DFT results

[r2SCAN] Nb at the (11-23)[1-100] symmetric tilt grain boundary in hcp Ru, most stable site, one solute atom per 0.83 nm²: shortest Nb-Ru distance from the solute = 2.69 angstrom, q_Bader of the Nb solute = 1.33 e, Nb solute Voronoi volume = 15.9 Å³